First-principles data

When Y$_5$RuIn$_4$ in P4/mmm, no. 123 is calculated with r2SCAN meta-GGA, the largest spin moment within a sphere is 0.17 μB.
When ZrCo$_6$Al$_5$ in Cmmm, no. 65 is calculated with r2SCAN meta-GGA, the largest spin moment within a sphere is 0.82 μB.